We ran a dielectric-dependent hybrid+SOC on the junction between β-Ga2O3 and β-Al0.5In0.25Ga1.25O3, strained to β-Al0.5Ga1.5O3 (001) (remark: this method failed a lab check: barrier for holes) and found that its hole barrier from the first layer into the second is -0.065 eV. We ran r²SCAN on Pt2Si on BP(001) and found that its interface energy is 1.37 J/m². When orthorhombic BaBr2(100) grown on InSe(0001) [P63/mmc] is calculated with r²SCAN+rVV10, the work of separation is 0.17 J/m², the shortest distance across is 3.47 Å and the interface dipole is 0.02 eV. We ran r²SCAN+rVV10 on Al2O3(01−12) (corundum type) covered by Sb(0001) (remark: this method failed a lab check: a work of adhesion's change between two substrates) and found that its work of separation is 0.43 J/m², its work of adhesion (at most twice the metal's surface energy) is 0.43 J/m² and its contact angle is 65 degrees. When ScRu on AlN(0001) is calculated with r²SCAN, the interface energy is 1.45 J/m². When rhombohedral perovskite-type LaAlO3(10−10) covered by Y(0001) is calculated with r²SCAN+rVV10 with HSE06 band edges, the electron barrier is 0.94 eV. We ran HSE06+SOC on In0.5Ga0.5As0.9375P0.0625/InP on InP(001) and found that its electron barrier from the first layer into the second is 0.263 eV, its hole barrier from the first layer into the second is 0.424 eV, its calculated first layer's gap is 0.698 eV and its calculated second layer's gap is 1.384 eV. We ran r²SCAN with HSE06 band edges on a film of ScCu on SiGe(100) (remark: this method failed its lab check) and found that its electron barrier is 0.25 eV and its hole barrier is 0.78 eV.